Calculated properties

Formula; Symmetry; System; Functional; Remark; Result
gaseous SiI(NMe2)3; -; name: tris(dimethylamino)iodosilane; ωB97M-V//ωB97X-D3(BJ); -; E(cation//cation) − E(cation//neutral) -0.58 eV
the reaction RuCl2(CO)3* + O* → RuCl2(CO)2* + CO2* on Ru(0001); -; -; optB88-vdW//rev-vdW-DF2; this method puts whole depositions too far uphill; surface reaction energy ΔE, each adsorbate in its own cell 0.82 eV
gas-phase protolysis Pt(CH3)3Cp + HCl → Pt(CH3)2CpCl + CH4; -; -; PBE0-D3(BJ)//ωB97X-D3(BJ); the same calculation in ωB97M-V missed its lab check on activation energies; ΔH_TS (298 K, singlet, step 1 of 2, vs. separated reactants) 107.7 kJ mol⁻¹
TiC; #225; magnesium impurity atoms dissolved, rich limits set by the pure elements or spontaneous vacancies, ignoring other compounds; optB86b-vdW on r2SCAN geometries; not checked against measurements; "equilibrium interstitial diffusion activation energy Q in the Ti-rich limit, measured from its lowest-energy site 6.02 eV; equilibrium interstitial diffusion activation energy Q in the C-rich limit, measured from its lowest-energy site 6.88 eV"
zinc blende Al0.75Sc0.25N with Ca on 12.5% of the cation sites and compensating vacancies on 4.17% of the N sites; -; stress-free, one quasi-random Al30Sc12Ca6N46 cell; HSE06 on r2SCAN+rVV10 geometries; not checked against measurements; relative energy (wurtzite phase = 0) 125.4 meV per formula unit
amorphous In-Ga-Zn-O (In:Ga:Zn = 1:3:2); -; "Ga atom (bonded to 4 O; 3.45 Å from the defect) at an O vacancy holding one H (charge +1; as H on metal; the missing O was bonded to 3 Ga; nearest metals Ga at 1.7 Å, Ga at 2.0 Å, Ga at 2.2 Å, Ga at 3.5 Å and Ga at 3.5 Å)"; HSE06 on r2SCAN geometries; "such values missed their lab check; a learned potential made the glass"; C_Q(⁷¹Ga) -7.9 MHz
the transition state of the gas-phase protolysis WCl5 + HCOOH → W(HCOO)Cl4 + HCl; -; doublet path; ωB97X-D3(BJ); -; "bond-breaking W···Cl distance 2.74 Å; MBO(W–Cl) for the breaking bond 0.34; bond-breaking H···O distance 4.19 Å; MBO(H–O) for the breaking bond 0.00; length of the forming W–O bond 1.86 Å; Mayer bond order of the forming W-O bond 1.11"
In-Zn-O in the amorphous phase (In:Zn at. ratio 1:5); -; "O atom (bonded to 2 In and 1 Zn; 3.09 Å from the defect) at an O vacancy (charge 0; the missing O was bonded to 3 In and 2 Zn; nearest metals In at 1.5 Å, Zn at 2.2 Å, Zn at 2.3 Å, In at 2.6 Å and In at 2.6 Å)"; HSE06 on r2SCAN geometries; "such values missed their lab check; a learned potential made the glass; the sign means little, as η is near 1"; nuclear quadrupole coupling constant C_Q of ¹⁷O 5.13 MHz